Calculated properties

Compound	Symmetry	System	Functional	Remark	Result
rhombohedral graphite (C)	R-3m	Cl substituting for C, 1 in 50	r²SCAN	doubtful: it includes the strain energy of another functional's geometry	substitution energy 8.55 eV
Sn2PO4Cl	Ama2	-	r²SCAN	-	calculated widest gap near the Fermi level 2.985 eV; calculated gap between filled and empty levels 2.985 eV
MnFeCo6Ni6	P-6	-	PBEsol	-	volume 10.5 Å³/atom
LaPtGa2	Cmcm	(001) surface plane, 8.6-Å-thick slab	r2SCAN+SOC	-	work function 3.87 eV
TaMnIrRh	I-4m2	neutral rhodium on the iridium site (RhIr), supercell size: 32 atoms	PBEsol	-	density of states within about 0.4 eV of the Fermi level 0.850 states/eV per atom; net spin moment of the cell 0.000 μB; largest spin moment on one atom 2.747 μB
CaLaFeSnO6	Pc	N substituting for O (site 6 of 6), 1 in 24	r2SCAN+rVV10	not the ground state; doubtful: it includes the strain energy of another functional's geometry	substitution energy 4.47 eV
RuCo6Rh2	Immm	-	r²SCAN	doubtful: it includes the strain energy of another functional's geometry	energy of mixing from RuRh8 and RuCo8 in the I4/mmm structure 286.3 meV/atom
W2S3Se	Imm2	-	r2SCAN+D3(BJ)	-	calculated widest gap near the Fermi level 1.031 eV; calculated gap between filled and empty levels 1.031 eV
InGa3Se4	-	silicon dopant on a gallium site (SiGa) (site 1 of 3) in a sheet, 8.33% Si doping	LDA	doubtful	work function 4.15 eV
LaAgS2O8	P-3m1	-	SCAN+rVV10	-	median energy of the optical transitions 11.44 eV
Co2Ni3Pd3	P2/m	-	EAM (force field)	-	shear modulus (Hill average) 53.32 GPa; Young's modulus (Hill average) 144.0 GPa; highest zone-centre vibration of the computed cell 273.4 cm⁻¹; energy of mixing from CoNi3 and CoPd3 in the R-3m structure 42.54 meV/atom; Poisson's ratio (Hill average) 0.350; longitudinal speed of sound in a polycrystal 4.798 km/s
TiPtCuAl	F-43m	-	PBEsol	-	lowest optical phonon at the zone centre (negative if imaginary) 95.28 cm⁻¹